Calculated properties

formula; system; method; remark; result
reactant complex of the gas-phase oxidative addition Ir(EtCp)(CO) + CH3CH2I → Ir(C2H5)(EtCp)I(CO); triplet; ωB97X-D3(BJ); -; "d(C–I) for the bond broken by the reaction 2.13 Å; Mayer bond order (MBO) of the C–I bond cleaved during the reaction 1.02; distance between the Ir and C atoms that become bonded in the reaction 3.65 Å; Mayer bond order for the iridium–carbon bond established in the course of the reaction 0.00; distance between the Ir and I atoms that become bonded in the reaction 3.04 Å; Mayer bond order for the iridium–iodine bond established in the course of the reaction 0.25"
hydroxylated α-Al2O3 (0001) facet with bridge-bonded OH at a surface concentration of 15.3/nm²; "C atom (in a molecule with no bond to the surface; bonded to 3 H and C; one of 3 alike) of intact adsorbed (2,4-dimethylpentadienyl)(ethylcyclopentadienyl)ruthenium, coverage 0.73 per nm²"; r²SCAN ΔSCF on r²SCAN+rVV10 geometries; its lab check passed, but had no case like this; C 1s binding energy (referenced to the vacuum level of the adsorbate-free surface, calibrated to one measured line) 289.59 eV
the intermediate in the aqueous cleavage of the Si-N bond of Si(OH)3-NH2 (a cluster model of silicon nitride) by F⁻; "6 further explicit waters, etchant at 1 mol/L, associative path; at this point: adduct"; ωB97M-V/SMD//B3LYP-D4; -; "Si(central)–N(leaving) Wiberg index 0.40; central Si atomic charge (IAO) 1.85 e; q_IAO(leaving N) -0.77 e; Wiberg bond index (WBI) for the new Si-F bond 0.46"
amorphous In-Ga-Zn oxide (In:Ga:Zn = 1:3:6); Ga atom (bonded to 4 O at 1.82 to 1.89 Å), defect-free, quenched sample 8; r²SCAN with semicore states; "such values missed their lab check; a learned potential made the glass"; ⁷¹Ga NMR quadrupolar coupling parameter C_Q -10.1 MHz
Au(111) (clean surface); ordered monolayer of the sulfonic acid C8H18O3S (R-SO3H → RSO3* + ½ H2, R = octyl); r²SCAN+rVV10 on rev-vdW-DF2 geometries; "not checked against measurements; without the herringbone reconstruction; a small difference, which magnifies errors"; "reaction energy per additional molecule as coverage goes from 3.43 to 3.92 nm⁻² (negative if favourable) -1.3 eV; reaction energy per additional molecule as coverage goes from 3.92 to 4.58 nm⁻² (negative if favourable) -1.5 eV"
(101)-oriented alpha-cristobalite SiO2 with a silanol number of 4.9 OH/nm2 (all single silanols); "reaction O-Sn(iPr)(NMe2)2* + H2O → O-Sn(iPr)(NMe2)(OH)* + HNMe2 (co-reactant's ligand exchange; following O-H* + Sn(iPr)(NMe2)3 → O-Sn(iPr)(NMe2)2* + HNMe2; the grafted Sn is bonded to one O of the surface), 1.63 nm² cell"; HSE06-D3(BJ)//r²SCAN+rVV10 with a CCSD(T) cluster correction; r2SCAN+rVV10 missed its lab check on barriers; "activation energy from the adsorbed state 0.28 eV; barrier height measured from the separated reactants -0.38 eV; reverse barrier from the adsorbed products 0.28 eV; overall barrier for reaction and desorption, taken as the largest uphill energy difference from any earlier to any later state 0.60 eV"
amorphous InGaZnO_x (In/Ga/Zn molar ratio 2/3/1); "Ga atom (neighbours O at 1.86, 1.89, 1.93 and 2.17 Å; H at 1.65 Å; nearest metal Ga at 3.16 Å; 1.65 Å from the defect) at an O vacancy holding one H (charge 0; as H on metal; the missing O was bonded to 2 In and 2 Ga; nearest metals Ga at 2.0 Å, Ga at 2.0 Å, In at 2.5 Å, In at 2.5 Å and In at 3.5 Å)"; HSE06 on r²SCAN geometries; "a learned potential made the glass; this form is never the stable one in HSE06"; "s-orbital spin population in the atom's PAW sphere 0.015 electrons; p spin population ρ_p inside the atom's PAW sphere 0.020 electrons; l = 2 spin population in the atom's PAW augmentation sphere 0.003 electrons"
an extra Cs atom in amorphous La2O3; Fermi level at mid-gap; r²SCAN; "not checked against measurements; a learned potential made the glass"; most stable charge state 1 e
an O vacancy in amorphous In-Mg-Zn oxide (In:Mg:Zn = 3:1:2); mean over sites; DD-PBE0; "a learned potential made the glass; leaves out levels buried in the valence band, so may be too shallow; some of its traps are shallow in r2SCAN, and may ionise in a larger cell"; filled Kohn-Sham defect level relative to the conduction band minimum, charge 0 -1.79 eV
a Ga vacancy near the interface of Al2O3 on As-terminated In0.5Ga0.5As(001); 5.4 Å into the In0.5Ga0.5As from interface 1, the upper As-terminated (001) face of In0.5Ga0.5As against Al2O3, at a site bonded to 4 As; TASK; "one site in one model; the defect moves or rebonds away from this site; the same calculation in HSE06 missed its lab check"; energy of the +1/-3 transition level relative to the valence-band edge of In0.5Ga0.5As 0.44 eV
amorphous In-Ga-Zn oxide (In:Ga:Zn = 1:4:1); "O atom (bonded to 3 Ga; 2.58 Å from the defect) at an O vacancy holding one H (charge +1; as H on metal; the missing O was bonded to 1 In and 3 Ga; nearest metals Ga at 1.9 Å, Ga at 2.1 Å, Ga at 2.5 Å, In at 2.5 Å and Ga at 3.2 Å)"; HSE06 on r²SCAN geometries; "such values missed their lab check; a learned potential made the glass"; nuclear quadrupole coupling constant C_Q of ¹⁷O 5.51 MHz
Sn at an W site in a-W2C; mean over sites; RPBE on r²SCAN geometries; "not checked against measurements; a learned potential made the glass; only 1 site gave a value; sites were chosen for an easy hop of the host's atom"; defect-pair binding energy with a neighbouring V_W (positive: attractive, negative: repulsive) -0.50 eV
reaction Rh(CH2CHCHCH2)(Cp)* → Rh(Cp)* + CH2CHCHCH2* on Rh(211) precovered with 7.9 NH per nm²; 1.78 nm² cell; harmonic transition-state theory on optB88-vdW//rev-vdW-DF2; "the same calculation in rev-vdW-DF2 missed its lab check on clean surfaces' barriers; may be too fast, as any rise to the separated fragments isn't counted"; "decadic logarithm of the forward rate coefficient in s⁻¹ at 200 °C 6.2; decadic logarithm of the forward rate coefficient in s⁻¹ at 300 °C 7.2; decadic logarithm of the forward rate coefficient in s⁻¹ at 400 °C 7.9; common logarithm of the reaction probability per surface collision from the gas phase at 300 °C, layer blocking not included -0.8"
AlCl3 adsorbed on (110)-oriented, Al/Ni-terminated NiAl after prior adsorption of 8.5 CO per nm²; 0.94 nm² cell; r²SCAN+rVV10//rev-vdW-DF2; "the same calculation in rev-vdW-DF2 missed its lab check on clean surfaces; it binds differently on the clean surface"; ΔE_ads relative to the clean surface (positive = weaker adsorption) 1.03 eV
hydrolytic cleavage of the aluminum–nitrogen bond of the AlN model compound Al(OH)2(H2O)-NHAl(OH)2(H2O) by H2O in an aqueous medium; 3 further explicit waters, in pure water, hydrolysis; ωB97M-V/C-PCM//B3LYP-D4; "this method missed its lab check; the change with temperature is unreliable; the metal has fewer neighbors than in many solids, so may react far more easily than its film; the metal may hold too few waters; ωB97M-V's barriers on metals are below measured ones; forms with a further bridge, which can be much lower, were left out"; "log10 of the reaction rate per bond in 1/s from the Eyring equation for pure water at 80 °C 5.4; log10 of the reaction rate per bond in 1/s from the Eyring equation for pure water at 160 °C 6.2"
amorphous InGaZnO4 surface with 6.9 OH groups per nm²; "band of the Ga-O stretch of OH bonded to Ga (the lower in wavenumber of 2 such; one mode per cell) at the reacting site before the step O-H* + O-AlCl2* → (O)2AlCl* + HCl (earlier: AlCl3 monomer binds at O-H and loses Cl as HCl), 1.2 nm² cell"; rev-vdW-DF2; "not checked against measurements; one small patch, and a learned potential made the glass; other bonds also changed, which the equation doesn't show"; per-cell infrared absorption intensity for light polarized normal to the surface 4.3 km/mol
bare anatase TiO2(001); "etch step *TiCl2 + HCl(g) → *TiCl2-Cl + H (on 1 O) (HCl splitting its H-Cl bond; once the site has reacted with 2 HCl), 1.28 nm² cell"; transition-state theory on rev-vdW-DF2//r²SCAN+rVV10; "not checked against measurements; the reference surface relaxed to a lower form; the surface is metastable, as it has a lower form"; "log10 of the reaction rate per free site (s⁻¹) from the gas at 1 Torr and 250 °C 4.2; log10 of the reaction rate per free site (s⁻¹) from the gas at 1 Torr and 600 °C 3.6"
gaseous VCl3(NiPr2); name: trichloro(diisopropylamido)vanadium; B2GP-PLYP-D3(BJ)//ωB97X-D3(BJ); "not checked against measurements; spin-contaminated"; "first vertical ionization energy 7.82 eV; vertical electron affinity (VEA) 2.86 eV; adiabatic EA 3.38 eV"
monoclinic HfO2; hafnium-site aluminum next to oxygen-site sulfur, charge 0, spin 1/2, on the O site with 3 Hf at a mean 2.08 Å, about C1 symmetry, nucleus: O with 3 Hf at 2.09 to 2.12 Å, 3.04 Å from the atom with the most spin; PBEsol on HSE06 geometries; this charge is never the stable one; "isotropic hyperfine parameter a for ¹⁷O -3.51 MHz; anisotropic ¹⁷O hyperfine coupling constant b (A∥ = a + 2b) -3.54 MHz; ¹⁷O quadrupole coupling constant 1.44 MHz; Voronoi atomic spin population ρ 0.025 electrons"
clean hexagonal La2O3(0001); "C atom (bonded to 3 H and N; one of 6 alike) of intact adsorbed HfCp(NMe2)3, coverage 0.83 per nm²"; r²SCAN on r²SCAN+rVV10 geometries; -; "C Bader charge (ground state) 0.37 e; max–min spread in initial-state C 1s chemical shifts among like atoms 0.17 eV"
otherwise clean Ge(001)-(2×1) surface; "reaction NH* → N* + H* (decomposition of an adsorbed fragment; the group's H moves to a surface Ge atom that is bonded to its site) bridging neighbouring atoms of two dimers in one row (Ge and Ge), 2.56 nm² cell"; r²SCAN+rVV10; "not checked against measurements; the surface rearranged as it relaxed"; energy of the products relative to the reactants 0.98 eV
TS of H3O⁺-assisted aqueous acid hydrolysis of the In–N bond in the InCl2(H2O)–NHIn(OH)2(H2O) cluster model of InN; "3 further explicit waters, etchant at 1 mol/L, hydrolysis; at this point: In-N breaks and H transfer"; B3LYP-D4/C-PCM; -; "d(In–N) for the bond to the leaving group 2.880 Å; magnitude of the imaginary wavenumber 179 cm^-1"
Al(N(CH3)2)2(C5H4Et) adsorbed on the Al/Ru-terminated (110) surface of RuAl; -; r²SCAN+rVV10//rev-vdW-DF2; "the same calculation in rev-vdW-DF2 missed its lab check on binding energies; an adsorbate's ring lies on the surface, and has nearly left its metal; the slab's lower magnetic state isn't used"; "harmonic ΔG_ads at 200 °C, 10 Pa -2.78 eV; harmonic ΔG_ads at 300 °C, 10 Pa -2.39 eV; harmonic ΔG_ads at 400 °C, 10 Pa -2.01 eV"
amorphous In-Ga-O with In:Ga = 1:1; "Ga atom (bonded to 4 O; to 5 O without the defect; 2.19 Å from the defect) at an O vacancy (charge +2; the missing O was bonded to 3 Ga; nearest metals Ga at 2.0 Å, Ga at 2.2 Å, Ga at 2.3 Å, Ga at 3.2 Å and In at 3.5 Å)"; r²SCAN; "not checked against measurements; a learned potential made the glass; without the cell's charged background, about 0.2 eV higher per unit of positive charge; with the core hole its sign may differ"; "Ga 1s binding energy shift in the initial-state approximation, relative to the Ga mean in the pristine film -0.12 eV; initial-state ΔBE(Ga 1s) vs. the same atom without the defect -0.10 eV"